Calculated properties

Q: What does rev-vdW-DF2 give for PH2* → PH* + H* on Al/Ir-terminated IrAl(110) (remark: the saddle is mainly another motion than the bond's breaking)?
A: The P–H distance in the transition state, breaking bond is 1.45 Å, the imaginary frequency of the transition state (magnitude, rigid slab) is 570 cm-1, the net adsorbate charge at the transition state from Bader analysis is -0.09 e and the ZPE correction to the forward barrier is -0.07 eV.

Task: estimate the rev-vdW-DF2 result for surface decomposition of PH2* to PH* + H* on the Al termination of RuAl(100) (remark: the saddle has no imaginary mode on a rigid slab).
Answer: P–H distance in the transition state, breaking bond 3.35 Å, net adsorbate charge at the transition state from Bader analysis -2.06 e and ZPE correction to the forward barrier -0.12 eV

Task: estimate the rev-vdW-DF2 result for PH3(ads) → PH2(ads) + H(ads) on the Ru(0001) surface (remark: the saddle is mainly another motion than the bond's breaking).
Answer: P–H distance in the transition state, breaking bond 1.44 Å, imaginary frequency of the transition state (magnitude, rigid slab) 85 cm-1, net adsorbate charge at the transition state from Bader analysis 0.13 e and ZPE correction to the forward barrier -0.02 eV

Task: estimate the rev-vdW-DF2 result for PH2(ads) → PH(ads) + H(ads) on the Rh(111) surface (remark: the saddle is mainly another motion than the bond's breaking).
Answer: P–H distance in the transition state, breaking bond 1.47 Å, imaginary frequency of the transition state (magnitude, rigid slab) 236 cm-1, net adsorbate charge at the transition state from Bader analysis 0.15 e and ZPE correction to the forward barrier -0.05 eV

Q: What does rev-vdW-DF2 give for PH* + * → H* + P* on Si-terminated tetragonal MoSi2(112), with * a surface site (remark: the surface itself rearranges; the barrier may be too low, as DFT didn't follow the whole path)?
A: The P–H distance in the transition state, breaking bond is 1.91 Å, the imaginary frequency of the transition state (magnitude, rigid slab) is 513 cm-1, the net adsorbate charge at the transition state from Bader analysis is -1.19 e and the ZPE correction to the forward barrier is -0.09 eV.

Task: estimate the rev-vdW-DF2 result for the fragmentation of surface-bound PH into adsorbed H and P atoms on the Ni-terminated (100) facet of δ-Ni2Si (Miller indices for b < a < c).
Answer: P–H distance in the transition state, breaking bond 1.93 Å, imaginary frequency of the transition state (magnitude, rigid slab) 329 cm-1, net adsorbate charge at the transition state from Bader analysis -0.40 e and ZPE correction to the forward barrier -0.08 eV

Task: estimate the rev-vdW-DF2 result for the dissociation of adsorbed PH2 into adsorbed PH and H on Mo/N-terminated β-Mo2N(001) (remark: the saddle is mainly another motion than the bond's breaking).
Answer: P–H distance in the transition state, breaking bond 1.45 Å, imaginary frequency of the transition state (magnitude, rigid slab) 58 cm-1, net adsorbate charge at the transition state from Bader analysis -0.44 e and ZPE correction to the forward barrier -0.04 eV

Task: estimate the rev-vdW-DF2 result for PH3* → PH2* + H* on Al/Co-terminated CoAl(110) (remark: the saddle is mainly another motion than the bond's breaking).
Answer: P–H distance in the transition state, breaking bond 1.44 Å, imaginary frequency of the transition state (magnitude, rigid slab) 83 cm-1, net adsorbate charge at the transition state from Bader analysis -0.01 e and ZPE correction to the forward barrier -0.02 eV